{"formula": "LiGa2", "sg": "P6/mmm", "xc": "DFT (PBEsol)", "density of states at the Fermi level [states/eV per atom]": 0.339, "shear modulus (Hill average) [GPa]": 18.44, "Young's modulus (Hill average) [GPa]": 49.51, "elastic constant C11 [GPa]": 98.72, "elastic constant C12 [GPa]": 43.34, "elastic constant C13 [GPa]": 32.62}
{"formula": "HgMnTe2 (mercury manganese telluride)", "sg": "P-4m2", "case": "+1.5% (001) biaxial strain", "xc": "DFT-LDA", "volume [Å³/atom]": 31.1}
{"formula": "TaWMoSi6 (tantalum tungsten molybdenum silicide)", "sg": "Cm", "xc": "DFT (PBE)", "remark": "doubtful: it includes the strain energy of another functional's geometry", "formation energy [eV/atom]": -0.40}
{"formula": "Ba3ZrTi2O9 (barium zirconium titanium oxide)", "sg": "Pmm2", "case": "+2% uniaxial deformation along [001]", "xc": "rigid-ion Morse (force field)", "remark": "doubtful", "volume [Å³/atom]": 13.7}
{"formula": "Fe2CuNi intermetallic", "sg": "P3m1", "xc": "MACE-MPA-0 (machine-learned potential)", "elastic constant C44 [GPa]": 38.35, "Poisson's ratio (Hill average)": 0.348, "longitudinal speed of sound in a polycrystal [km/s]": 4.990, "transverse speed of sound in a polycrystal [km/s]": 2.408, "elastic Debye temperature [K]": 353.5}
{"formula": "cubic CsPbBr3", "sg": "Pm-3m", "case": "+1.5% shear strain between [001] and [110]", "xc": "LAK", "calculated band gap [eV]": 2.41}
{"formula": "fcc Pd", "case": "-2% (110) biaxial strain", "xc": "r2SCAN meta-GGA", "density of states within about 0.2 eV of the Fermi level [states/eV per atom]": 1.968, "mean Fermi velocity [10⁵ m/s]": 3.058, "energy relative to the unstrained cell [meV/atom]": 7.482, "mean in-plane stress, positive in tension [GPa]": -4.059}
{"formula": "PbSi5C5Sn", "sg": "P3m1", "xc": "DFT (PBEsol)", "density [g/cm³]": 5.258, "mean distance to the nearest neighbour [Å]": 1.973, "lattice constant a [Å]": 3.163, "lattice constant c [Å]": 19.19, "mean distance from the Pb site to its 4 nearest neighbours [Å]": 3.070}
{"formula": "AgCuPdIn intermetallic", "sg": "F-43m", "xc": "DFT-LDA", "remark": "doubtful: it includes the strain energy of another functional's geometry", "formation energy [eV/atom]": -0.18}
{"formula": "Ca2TiSiO6", "sg": "P4/mmm", "xc": "PW91", "remark": "doubtful: it includes the strain energy of another functional's geometry", "formation energy [eV/atom]": -3.19}
{"formula": "Sc2InP3 (scandium indium phosphide)", "sg": "P-6m2", "case": "at 5 gigapascals", "xc": "PET-MAD-S 1.6 (machine-learned potential)", "volume [Å³/atom]": 19.1}
{"formula": "MgCdZnO3 (magnesium cadmium zinc oxide)", "sg": "P2_1", "case": "-3% (001) biaxial strain", "xc": "r2SCAN meta-GGA", "energy relative to the unstrained cell [meV/atom]": 12.64, "mean in-plane stress, positive in tension [GPa]": -5.206}